V3PN in Cmcm | HSE06 | calculated bandgap: 0.0 eV; vs observed: band gap = 0 eV (filled Re3B type, a metal, no gap)
ordered Hf0.5Zr2.5In2 in P4/mmm, #123, (110) surface plane, 4.4 Å film | HSE06 | calculated bandgap: 0.0 eV
LaScI2Br2 in Pm | r2SCAN+D3(BJ)-ATM | calculated bandgap: 0.0 eV
SnGe in P21, (100) surface, 12.6 Å film, hydrogen-capped | LDA | calculated bandgap: 0.6 eV